| crystal | space group | system | method | remark | ionization potential (IP) [eV] |
|---|---|---|---|---|---|
| Ge5S3Se5Sn3 | Pm | nanosheet, 1 ML | HSE06@PBE | doubtful | 4.92 |
| Se5Te3W4 | - | nanosheet | HSE06@PBE | doubtful | 4.92 |